First-principles data

a fit to the RPA's screening (on r²SCAN's bands) run on cristobalite-type PON (I212121, No. 24) finished: range-separation parameter = 1.39 Å⁻¹
a fit to the RPA's screening (on r²SCAN's bands) run on hexagonal W3TeS5 (P-62m, No. 189) finished: range-separation parameter = 1.35 Å⁻¹
a fit to the RPA's screening (on r²SCAN's bands) run on monoclinic NbXeF7 (P21/c, No. 14) finished: range-separation parameter = 1.31 Å⁻¹
a fit to the RPA's screening (on r²SCAN's bands) run on monoclinic Ca3BiI3 (P21/m, No. 11) finished: range-separation parameter = 1.14 Å⁻¹
a fit to the RPA's screening (on r²SCAN's bands) run on Sc4Se3SCl4 (P2/c) finished: range-separation parameter = 1.23 Å⁻¹
a fit to the RPA's screening (on r²SCAN's bands) run on orthorhombic Al2Si2O7 (Pnma, No. 62) finished: range-separation parameter = 1.32 Å⁻¹
a fit to the RPA's screening (on r²SCAN's bands) run on O3-NaScO2 finished: range-separation parameter = 1.40 Å⁻¹
a fit to the RPA's screening (on r²SCAN's bands) run on chalcopyrite CdGeAs2 finished: range-separation parameter = 1.17 Å⁻¹
a fit to the RPA's screening (on r²SCAN's bands) run on PbB4O7 (Pmn21) finished: range-separation parameter = 1.48 Å⁻¹
a fit to the RPA's screening (on r²SCAN's bands) run on Mg12Be12Al3Si22P47 (P1) finished: range-separation parameter = 1.22 Å⁻¹
a fit to the RPA's screening (on r²SCAN's bands) run on triclinic Sr5Ca3Nb8Si4O28 (P1, No. 1) finished: range-separation parameter = 1.33 Å⁻¹
a fit to the RPA's screening (on r²SCAN's bands) run on monoclinic Sc2SeSCl2 (P2/c, No. 13) finished: range-separation parameter = 1.25 Å⁻¹